PBEsol (partly with r²SCAN force constants) + T-matrix and Boltzmann transport predicts that P on O's site in beta-Ga2O3 (space group C2/m) (threefold (two tetrahedral Ga neighbors) O site, charge +1, P relaxed off the site, no free-carrier scattering, 1e20 defects/cm³, averaged over directions) (remark: the same calculation in r2SCAN missed its lab check on dopants that give free carriers; the defect's scattering is probably a little low; probably a little high, from the phonon mesh) has a relative lowering of the 300 K lattice thermal conductivity of 20 % and a 1/κ_defective − 1/κ_pristine at 300 K of 15 m K/kW.